Simulation summary

F<sub>6</sub>LiRbTi (No. 149)
functional: TASK
calculated difference between the minimum direct gap and the fundamental gap with the TASK functional: 0.00 eV